Calculated properties

Calculations on Hf on the Ga site (HfGa) in CuAu-I ordered InGaAs2 (alternating In and Ga (001) planes (real alloy largely random), charge state +1) with DFT (r2SCAN) yield an avg. Bader charge (4 As sites, 2.6 Å from defect center) of -0.95 e, an avg. Bader charge (8 In sites, 4.2 Å from defect center) of 0.71 e and an avg. Bader charge (3 Ga sites, 4.2 Å from defect center) of 0.68 e.

With DFT (r2SCAN), we obtain for a Ga-site vacancy complexed with As on the Ga site (VGa–AsGa) in zincblende GaAs (charge -1, atom: As with 4 As at 2.49 to 2.51 Å, part of the defect) a ground-state partial charge on arsenic from Bader analysis of 0.06 e and a shift in the QTAIM atomic charge of As from its value in the defect-free crystal of 0.73 e.